Calculated properties

Compound, Symmetry, Case, Functional, Remark, Result
dissociation of adsorbed CH₂N into adsorbed HCN and H on the Al/Sc-terminated Al₃Sc(111) surface, -, -, rev-vdW-DF2, -, "C-H bond length in the transition state (breaking bond) 1.59 Å; transition-state imaginary-mode wavenumber with immobile slab atoms, sign dropped 767 cm^-1; net Bader charge on the adsorbate in the activated complex -2.13 e; zero-point energy correction to the forward activation energy -0.15 eV"
a free-standing (011) film of 8 cation layers cut from polar orthorhombic (Pca21) ZrO2, -, "polar axis c, 1×2 cell, with 1 × (F⁻ added on the positive face and O replaced by F on the negative face) per 76 Å² cell", LDA on r²SCAN+rVV10 geometries, not checked against measurements, "polymorph energy of the bulk from which the slab was cut, measured from the monoclinic (P21/c) bulk 40.1 meV per cation"
bcc Ta, -, "V_Ta-mediated Mo_Ta diffusion, path: the lowest for long-range travel", GGA-PBEsol, -, diffusion barrier 1.29 eV
a-InGaZnO₄ at a low density of 5.53 g/cm³, -, "Zn atom (bonded to 4 O; 3.09 Å from the defect) at interstitial H (charge +1; as a hydroxyl; nearest metals Zn at 2.5 Å, Ga at 2.7 Å, In at 2.8 Å, Zn at 2.9 Å and Zn at 3.0 Å)", r²SCAN, "such values missed their lab check; a learned potential made the glass; the sign means little, as η is near 1", C_Q(⁶⁷Zn) 18.5 MHz; asymmetry parameter η of the electric field gradient tensor 0.91
cubic Ir₇Mg₄As₆, Im3̄m, DFT-r2SCAN optimised crystal structure, GGA-PBEsol, -, "specific Sharvin conductance, (001) plane 0.291 ×10¹⁵ S/m²; specific Sharvin conductance, (110) plane 0.310 ×10¹⁵ S/m²; specific Sharvin conductance, (111) plane 0.320 ×10¹⁵ S/m²"
monoclinic HfO₂, -, "Mg incorporated on the Hf sublattice, in the q = 0 charge state", r²SCAN, such values missed their lab check, "ΔEB(O 1s) w.r.t. perfect bulk (initial-state approx., 1 atom, 3.5 Å from defect center) -0.09 eV; ΔEB(O 1s) w.r.t. perfect bulk (initial-state approx., 1 atom, 3.6 Å from defect center) 0.06 eV; ΔEB(O 1s) w.r.t. perfect bulk (initial-state approx., 1 atom, 4.5 Å from defect center) 0.21 eV"
cod adsorbed on Ir(211), -, "cod: 1,5-cyclooctadiene", detailed balance with unit sticking on RPBE//rev-vdW-DF2, the same calculation in rev-vdW-DF2 missed its lab check on binding energies, log10 k_des(200 °C) in s⁻¹ 3.3; log10 k_des(300 °C) in s⁻¹ 5.9; log10 k_des(400 °C) in s⁻¹ 7.8
Ti(OEt)4 adsorbed on bare Cu(111), -, "coverage 0.67 per nm², intact", r²SCAN+rVV10, -, length of the shortest adsorbate-to-surface O-Cu bond 2.18 Å; largest change in d(Ti–O) from the free to the adsorbed molecule 0.037 Å; largest change in d(C–O) from the free to the adsorbed molecule 0.030 Å
α-Al₂O₃, -, "Ru incorporated on the Al sublattice, spin state with total moment 0 μB for defect charge -1 and 1 μB for defect charge -2", HISS, one charge is never the lowest (negative U); such values missed their lab check, "relaxation energy in charge state -1, from the equilibrium geometry of charge state -2 1.76 eV; SHR in charge state -1, from the geometry of charge state -2 24; accepting-mode phonon energy ħΩ for charge state -1, along the -1/-2 configuration coordinate 67 meV; relaxation energy in charge state -2, from the equilibrium geometry of charge state -1 1.75 eV; SHR in charge state -2, from the geometry of charge state -1 26; accepting-mode phonon energy ħΩ for charge state -2, along the -1/-2 configuration coordinate 61 meV"
wurtzite AlN, P63mc, "Sr on Al's site, charge -1", HSE06, -, Sr self-force constant along the softest principal axis 16.4 eV/Å²; middle eigenvalue of the on-site force-constant matrix of Sr 17.7 eV/Å²; on-site spring constant k_max of strontium in the direction of greatest stiffness 17.7 eV/Å²
short-circuited NbN(111)/Ga₀.₆₇Sc₀.₃₃N(0001)/NbN(111) capacitor with a wurtzite film and Nb-terminated electrodes, -, "idealized single-domain stack with sharp interfaces, film of 8 cation planes with minority cations ordered in zigzag chains, its in-plane lattice imposed on NbN (NaCl prototype)", RPBE on r²SCAN+rVV10 geometries, the same calculation in r2SCAN+rVV10 missed its lab check; the electrode is strained by up to 6.2%; includes any change in the interface's bonding, switching-induced shift of the electron injection barrier (P away from minus toward the electrode) 0.17 eV
surface reaction MoOCl₄(a) → MoCl₄(a) + O(a) on the Si termination of tetragonal MoSi₂(112) in the presence of 12.1 preadsorbed O atoms per nm², -, lateral cell area: 1.24 nm², rev-vdW-DF2, "this method missed its lab check on clean surfaces' barriers; the layer has a lower arrangement that the search missed; the barrier may be too high, as the path starts above the reactants' lowest state; the surface itself rearranges; may include a further rebuilding of the surface; it binds differently on the clean surface; the clean surface's value is doubtful", "change in transition-state energy from the clean surface, with both energies relative to the gas 3.39 eV"
RhF₆ on Al/Rh-terminated RhAl(110), -, -, optB88-vdW//rev-vdW-DF2, "the same calculation in rev-vdW-DF2 missed its lab check; some starts fell apart, so it may be short-lived", "adsorption energy E_ads (negative = bound) -5.74 eV; formation energy (reference species: Rh(s), HF(g), H₂(g)) 1.20 eV"
O vacancy with added NH near the interface of amorphous HfO₂ on amorphous InGaZn₄O₇, -, 0.6 Å from interface 1 on the amorphous InGaZn₄O₇ side, HSE06, one site in one model; a metastable level; the glass itself may hold the carrier; the passivant doesn't stay bonded at the defect; includes a wider rearrangement of the stack; this method missed its lab check, (+4/+3) charge transition level above the a-InGaZn₄O₇ VBM 1.49 eV
gaseous MoF(OH), -, name: fluoro(hydroxo)molybdenum, ωB97M-V without VV10//ωB97X-D3(BJ), not checked against measurements, mean electronic polarisability at zero frequency 7.54 Å3
gas-phase reaction Bi(OiPr)3 + H2O → Bi(OH)(OiPr)2 + iPrOH, -, -, transition-state theory on ωB97M-V//PBE0-D3(BJ), not checked against measurements; the barrier from the reactants' complex may be much higher, "log10(k_obs/s⁻¹) under pseudo-first-order conditions, 100 Pa co-reactant, 200 °C 0.1; log10(k_obs/s⁻¹) under pseudo-first-order conditions, 100 Pa co-reactant, 300 °C 0.5; log10(k_obs/s⁻¹) under pseudo-first-order conditions, 100 Pa co-reactant, 400 °C 0.8"
the gas-phase reaction SiH3(NHEt) → SiH4 + HN=CHMe, -, -, ωB97M-V//PBE0-D3(BJ), not checked against measurements, "heat of reaction at 298 K (ΔH, negative if exothermic) 130.3 kJ mol⁻¹; G(products) − G(reactants) at 298 K and 1 bar 91 kJ mol⁻¹; G(products) − G(reactants) at 500 K and 1 bar 63 kJ mol⁻¹; G(products) − G(reactants) at 700 K and 1 bar 35 kJ mol⁻¹"
a-In–Ga–Zn–O with cation ratio In:Ga:Zn = 1:2:1, -, "O atom (bonded to 1 In, 1 Ga and 2 Zn; 2.28 Å from the defect) at an O vacancy holding two H (charge +2; as one H on metal and a hydroxyl; the missing O was bonded to 1 Ga and 3 Zn; nearest metals Zn at 1.8 Å, Zn at 1.9 Å, Zn at 2.1 Å, Ga at 2.4 Å and In at 3.4 Å)", r²SCAN, "not checked against measurements; a learned potential made the glass; without the cell's charged background, about 0.2 eV higher per unit of positive charge; with the core hole its sign may differ", "ΔEB(O 1s, initial state) with respect to the pristine-film O average 0.28 eV; initial-state O 1s core-level shift (CLS) from the same atom's binding energy in the pristine structure 1.15 eV"
the reactant complex of the gas-phase protolysis MoO2Cl2 + CH3CH(CH3)OH → MoO2(CH3CH(CH3)O)Cl + HCl, -, singlet, ωB97M-V//ωB97X-D3(BJ), not checked against measurements, ΔH(298 K) relative to separated reactants -49.7 kJ mol⁻¹
amorphous SiO₂ surface with an OH density of 4.1 nm⁻², -, "reaction [C4H12NSi]* + Ru(chd)(CO)3 → [C4H12NSi]Ru(chd)(CO)2* + CO (Ru(chd)(CO)3 = tricarbonyl(1,3-cyclohexadiene)ruthenium) at a full inhibitor layer of bis(dimethylamino)dimethylsilane (bound by SiMe2(NMe2)2 + H* → SiC4H12N* + C2H7N; 2.1 per nm²), cell footprint 1.45 nm², gas pressure set to 10 Pa", transition-state theory on rev-vdW-DF2//r²SCAN+rVV10, not checked against measurements; an unconfirmed saddle; one patch of a glass that a learned potential made; the slab has a lower form; with estimated vibrations, kB T² d ln k/dT for the reaction from the adsorbed state at 250 °C 1.93 eV; log10 of the forward rate constant from the adsorbed state (s⁻¹) at 250 °C -4.7; base-10 logarithm of the reverse rate coefficient in s⁻¹ at 250 °C 7.9; log10 of the reactive uptake coefficient at 250 °C -17.2
the reaction CCCCC* → CCCC* + C* on Si-terminated IrSi(011) (axes b < a < c), -, -, optB88-vdW//rev-vdW-DF2, not checked against measurements, reaction energy with each species adsorbed separately 0.91 eV
"adsorbate-free, SrO-terminated (001) slab of tetragonal SrTiO₃", -, "etch step PF3(g) → F (on 3 Sr and 1 Ti) + PF2 (on 1 O and 2 Sr) (PF3 breaking its P-F bond), A = 1.21 nm² per surface cell", r²SCAN+rVV10, not checked against measurements; the path starts from an adduct; the saddle covers only a later part of the step; the saddle covers only part of the step; the saddle may be that of another motion, reverse barrier 0.34 eV
V_O centre in the near-interface region of the SiO₂/4H-SiC(112̄0) system, -, "site with 1 C and 1 Si neighbors in amorphous SiO₂, 0.6 Å away from interface 2", HSE06, one site in one model; one charge is only metastable; this method missed its lab check, Franck–Condon level for +2 → +1 above the valence band top of 4H-SiC 0.09 eV; Franck-Condon relaxation energy in charge state +1 after the vertical transition from +2 0.40 eV; mass-weighted distortion ΔQ (+2/+1) 1.2 amu^½ Å
diamond cubic Si, -, "substitutional Re, charge +1, spin 1, about Td symmetry, nucleus: Si with 4 Si at 2.35 to 2.36 Å, 4.54 Å from the atom with the most spin, mean of 12 alike", r²SCAN on HSE06 geometries, -, site spin magnetisation (Voronoi-cell integration) 0.002 electrons
CH3CH2CH3 adsorbed on Al-terminated γ-TiAl(110), -, -, detailed balance with unit sticking on rev-vdW-DF2, this method missed its lab check on binding energies, log10 k_des(200 °C) in s⁻¹ 12.7; log10 k_des(300 °C) in s⁻¹ 13.0; log10 k_des(400 °C) in s⁻¹ 13.2
gaseous Si(NMe2)3, -, name: tris(dimethylamido)silicon, ωB97X-D3(BJ), -, zero-point vibrational energy 6.783 eV
bare Mo(110) surface, -, "reaction acetone → C3H5O* + H* (by C-H scission), cell footprint 1.12 nm², gas pressure set to 10 Pa", transition-state theory on r²SCAN+rVV10, this method missed its lab check on sticking probabilities; the adsorbed molecule has a nearly broken bond, "log10 of the site-normalized net reaction rate in s⁻¹ at 150 °C, with competing channels neglected 4.5; log10 of the site-normalized net reaction rate in s⁻¹ at 250 °C, with competing channels neglected 4.5; log10 of the site-normalized net reaction rate in s⁻¹ at 350 °C, with competing channels neglected 4.4; log10 of the site-normalized net reaction rate in s⁻¹ at 450 °C, with competing channels neglected 4.4"
a 2-atom Ag cluster on monolayer h-BN, -, "lowest form found, unreacted with the surface", rev-vdW-DF2, the same calculation in r2SCAN+rVV10 missed its lab check; a cluster changed between flat and heaped in this method, "binding energy per atom relative to isolated adatoms (positive = bound) 0.91 eV; single-atom removal energy, referenced to an isolated adatom on the surface 1.83 eV; formation energy per atom relative to the bulk metal 1.66 eV; cohesive energy per atom of the adsorbed cluster, including its bonding to the surface, vs. free atoms (positive = bound) 1.10 eV"
Si_Al substitution at the Σ3 (112)[11̄0] STGB in CsCl-type RuAl, -, 4.59 solute atoms/nm², LAK + Landauer transport, the same calculation in r2SCAN missed its lab check on pure metals' clean boundaries; the solute hardly binds there; the solute's site lies off the boundary plane; may not be converged, solute-induced increase in specific grain boundary resistance 0.065 fΩ m²; specific resistance (resistance × area) 0.761 fΩ m²; mean electron reflection probability 50.9 %; conductance per area from the Landauer formula 0.6690 ×10¹⁵ S/m²
amorphous TiO2 with 4.1 OH per nm², -, "reaction Mo(MeCp)(CO)2(NO) → Mo(MeCp)(CO)(NO)* + CO (Mo(MeCp)(CO)2(NO) = dicarbonyl(methylcyclopentadienyl)(nitrosyl)molybdenum), 1.46 nm² cell", HSE06-D3(BJ)//r²SCAN+rVV10, not checked against measurements; one patch of a glass that a learned potential made, "energy of the adsorbed products relative to the separated reactants 0.09 eV; E(separated products) − E(separated reactants) 0.23 eV; energy of the separated products relative to the separated reactants, with surface annealing 0.07 eV; gaseous product desorption energy 0.14 eV"
short-circuited TaN(111)/Al₀.₆₇Sc₀.₃₃N(0001)/TaN(111) capacitor with a wurtzite film and N-terminated electrodes, -, "single-domain ordered alloy film of 8 cation planes, less abundant cation in zigzag chains, atomically sharp contacts to rock-salt TaN strained to the film, first plane at the interface P points away from", r²SCAN+rVV10, not checked against measurements; the electrode is strained by up to 5.4%; an electrode reconstructed, average Bader charge of the cations in cation plane 1 2.23 e; average Bader charge of the cations in cation plane 2 2.23 e; average Bader charge of the cations in cation plane 3 2.23 e; average Bader charge of the cations in cation plane 4 2.23 e; average Bader charge of the cations in cation plane 5 2.23 e; average Bader charge of the cations in cation plane 6 2.23 e
CF2 adsorbed on bare TiN(100), -, "coverage 0.86 per nm², intact", r²SCAN+rVV10, -, length of the shortest adsorbate-to-surface F-Ti bond 2.41 Å; length of the shortest adsorbate-to-surface C-Ti bond 2.12 Å; length of the shortest adsorbate-to-surface C-N bond 1.39 Å; largest change in d(C–F) from the free to the adsorbed molecule 0.149 Å